Calculated properties

crystal & space group & case & theory & cohesive energy (E$_{c}$) [eV/atom] & experiment \\
\hline
L12 scandium trialuminide & - & - & r²SCAN & 4.18 & - \\
monoclinic zinc tungstate & No. 13 & on the r2SCAN structure & diffusion Monte Carlo & 5.49 & - \\
Pb2(VO)3(SeO3)5 & Pnma & - & r²SCAN & 4.48 & - \\
rhombohedral perovskite cesium germanium bromide & - & - & r²SCAN+rVV10 & 3.10 & - \\
full-Heusler Ru$_{2}$TiSn & - & - & r²SCAN & 5.76 & - \\
YNiSb & F-43m & - & r²SCAN & 4.76 & - \\
monoclinic nickel phosphorus trisulfide & No. 12 & - & r²SCAN & 3.80 & - \\
alpha-Li2IrO3 & C2/m & - & r²SCAN+rVV10 & 4.80 & - \\
cubic cobalt(II) oxide & No. 225 & - & r²SCAN+rVV10 & 5.03 & cohesive energy = 911.8 kJ/mol (298 K) \\
rhombohedral silver tantalate & No. 161 & - & r²SCAN & 6.10 & - \\
orthorhombic gadolinium orthoferrite & - & - & r²SCAN+rVV10 & 6.37 & - \\
monoclinic Cl2 Nb1 S2 & No. 12 & - & r²SCAN & 4.20 & - \\
TlSe-type thallium indium ditelluride & - & - & r²SCAN & 2.75 & - \\
orthorhombic yttrium fluoride & - & on the r2SCAN structure & diffusion Monte Carlo & 6.30 & cohesive energy = 6.14 eV per atom (heats of formation) \\
cubic tantalum carbide & - & - & r²SCAN+rVV10 & 8.75 & cohesive energy = 8.485 eV per atom (NaCl-type) \\
Pd2ZrSn & Fm-3m & - & r²SCAN & 5.04 & - \\
RhGa3 & P42/mnm & - & r²SCAN+rVV10 & 4.15 & - \\
β-CdP2 & P43212 & - & r²SCAN & 2.82 & - \\
3C-gallium phosphide & - & - & r²SCAN & 3.64 & cohesive energy = 3.56 eV per atom (bulk 3D crystal) \\
cubic uranium dioxide & No. 225 & - & r²SCAN+rVV10 & 7.59 & cohesive energy = 7.3 eV per atom (heat of atomization of crystalline solid) \\
orthorhombic Ba1 In2 La2 S7 & No. 55 & - & r²SCAN & 4.78 & - \\
antifluorite beryllium carbide & - & on the r2SCAN structure & AFQMC & 5.18 & cohesive energy = 5.12 eV per atom (cubic, atomization energy from thermochemical data at 298 K) \\
scheelite-type calcium molybdate & - & - & r²SCAN & 5.93 & - \\
rock-salt sodium fluoride & No. 225 & - & r²SCAN+rVV10 & 3.99 & cohesive energy = 182 kcal/mol \\
wakefieldite (yttrium orthovanadate) & - & - & r²SCAN & 6.65 & - \\
orthorhombic Cu3 K3 S7 Th2 & No. 63 & - & r²SCAN & 4.65 & - \\
CsCl-type YCu & - & - & r²SCAN & 4.24 & - \\
orthorhombic titanium monoboride & No. 62 & - & r²SCAN & 6.33 & cohesive energy = 279 kcal/mol (298 K) \\
half-Heusler TiNiSb & - & - & r²SCAN+rVV10 & 4.77 & - \\
CrF2 & P21/c & - & r²SCAN & 4.45 & cohesive energy = 4.75 eV per atom (heats of formation) \\
cubic Gd1 Pt2 & No. 227 & - & r²SCAN & 6.27 & - \\
orthorhombic strontium hydroxide & No. 62 & on the r2SCAN structure & RPA & 4.20 & - \\